First-principles data

BaTiF6 (space group Fm-3m)
functional: vdW-DF-cx
theoretical bandgap: 5.0 eV

MgLa2Y (space group I-4m2, no. 119), (100) surface plane, film thickness 12.3 Å
functional: r²SCAN
electronic density of states near the Fermi level (within about 0.2 eV): 1.339 states/eV per atom

CaPb2Te3 (space group Immm, no. 71)
functional: GGA-PBEsol
enthalpy of formation: -0.8 eV atom⁻¹

LaCu2Al3 (space group P6/mmm, no. 191)
functional: r²SCAN
lattice parameter a: 5.456 Å
length of lattice vector c: 4.099 Å

K2TeSe3 (space group P21/c), (001) surface, 12.5 Å film
functional: HSE
theoretical smallest direct gap: 2.741 eV

BaAgCrTe3 (space group P21/m), Rb substituting for Ba, 1 in 4
functional: PBEsol+DMFT
max. long-lived d moment (PM state): 3.508 Bohr magnetons
largest instantaneous d-electron local moment: 3.696 Bohr magnetons

Hf3Ge3N8 (space group C2, no. 5), Ga_{Ge} defect (site 1 of 2), 1 of 6 replaced
functional: r²SCAN
energy of substitution: 0.4 eV

TiWO3 (space group C2/m), (100) surface, 15.6 Å film
functional: r²SCAN
electronic density of states near the Fermi level (within about 0.2 eV): 0.485 states/eV per atom